Computed values

Formula & Symmetry & Case & experiment & Theory & Remark & γ_surf [J m⁻²] \\
\hline
ScBN2(001) slab & C2/m, No. 12 & d_slab = 9.9 Å & - & PBE & - & 0.46 \\
ordered Ga0.2Al0.8As(100) slab & I-4, No. 82 & d_slab = 9.0 Å & - & PBEsol & - & 1.25 \\
IrO2 & P42/mnm & (100) surface, 11.3 Å film & - & MACE-MPA-0 (machine-learned potential) & - & 1.75 \\
cubic Li2S(110) slab & - & d_slab = 6.0 Å & - & LDA (VWN) & doubtful: it includes the strain energy of another functional's geometry & 0.65 \\
RbTlSnF6 & P3m1 & (11-20) surface, 12.4 Å film & - & r2SCAN & - & 0.27 \\
Ti2SnGeO8(001) slab & Immm, No. 71 & d_slab = 9.8 Å & - & r2SCAN & - & 0.89 \\
roquesite (CuInS2) & - & (110) face, d_slab = 9.9 Å & - & MACE-MPA-0 (machine-learned potential) & - & 0.42 \\
SrCaTi2O6(100) slab & I-42m, No. 121 & d_slab = 8.1 Å & - & PET-MAD-S 1.6 (machine-learned potential) & - & 1.20 \\
Li3Sb(110) slab & Fm-3m, No. 225 & d_slab = 18.5 Å & - & PBEsol & doubtful: it includes the strain energy of another functional's geometry & 0.61 \\
AuAg(11-20) slab & R-3m, No. 166 & d_slab = 7.3 Å & - & PET-OMAD-S (machine-learned potential) & - & 1.26 \\
ordered PtGe0.5Si0.5(001) slab & P2_1, No. 4 & d_slab = 5.4 Å & - & PBEsol & - & 0.83 \\
Mg3P2(11-20) slab & P-3m1, No. 164 & d_slab = 10.3 Å & - & r2SCAN & doubtful: it includes the strain energy of another functional's geometry & 0.98 \\
L11 CoPt & R-3m & (10-10) surface, 4.7 Å film & - & MEAM (force field) & - & 2.50 \\
delta′-LiAl3(111) slab & Pm-3m, No. 221 & d_slab = 4.6 Å & - & LDA (VWN) & doubtful: it includes the strain energy of another functional's geometry & 0.89 \\
c-BP(110) slab & - & d_slab = 16.0 Å & - & PBEsol & - & 2.22 \\
Cd3SSeTe(100) slab & Imm2, No. 44 & d_slab = 4.4 Å & - & MACE-MPA-0 (machine-learned potential) & - & 0.19 \\
ZrO2 & P42/nmc & (100) surface, 5.4 Å film & ZrO2 (tetragonal, P42/nmc): mean surface energy = 0.9 J/m² (powder, nanostructure, surface enthalpy, nanocrystalline, area from XRD crystallite size, oxide melt solution calorimetry) & rigid-ion Morse (force field) & doubtful & 2.53 \\
Ni2GeSi & Pmc21 & (010) surface, 17.2 Å film & - & PBE & - & 1.92 \\
MnFe3(11-20) slab & P-6m2, No. 187 & d_slab = 7.3 Å & - & LDA & doubtful: it includes the strain energy of another functional's geometry & 4.69 \\
AuCd(11-20) slab & R-3m, No. 166 & d_slab = 10.5 Å & - & PET-OMat-S (machine-learned potential) & - & 0.55 \\
ordered In0.75Ga0.25N(11-20) slab & R3m, No. 160 & d_slab = 6.9 Å & - & PET-OMAD-S (machine-learned potential) & - & 1.38 \\
PdAu(11-20) slab & P-6m2, No. 187 & d_slab = 5.6 Å & - & PBEsol & - & 1.61 \\
hexagonal NiSe(10-10) slab & - & d_slab = 9.4 Å & - & PW91 & - & 0.65 \\
RuCo(10-10) slab & P-3m1, No. 164 & d_slab = 6.9 Å & - & PBEsol & doubtful: it includes the strain energy of another functional's geometry & 2.97 \\
nickeline (NiAs) & P6_3/mmc, No. 194 & (11-20) face, d_slab = 3.6 Å & - & revPBE & doubtful: it includes the strain energy of another functional's geometry & 0.54 \\
IrPtGeSi(100) slab & Pmn2_1, No. 31 & d_slab = 7.2 Å & - & PBEsol & - & 1.91 \\
ordered Ta0.5Nb0.5C(010) slab & C2/m, No. 12 & d_slab = 6.3 Å & - & r2SCAN & doubtful: it includes the strain energy of another functional's geometry & 3.38 \\
Sr3As4 & Fdd2 & (010) surface, 4.4 Å film & - & PBEsol & - & 0.55 \\
TiCrO4(100) slab & Pmn2_1, No. 31 & d_slab = 5.8 Å & - & PET-OMat-S (machine-learned potential) & - & 0.86 \\
B2 CoTi(110) slab & Pm-3m, No. 221 & d_slab = 10.5 Å & - & r2SCAN & doubtful: it includes the strain energy of another functional's geometry & 2.25 \\
Cu3Sn(0001) slab & P6_3/mmc, No. 194 & d_slab = 8.5 Å & - & r2SCAN & - & 1.02 \\
MnFeCoNi(110) slab & Pmm2, No. 25 & d_slab = 4.0 Å & - & PBEsol & - & 2.61 \\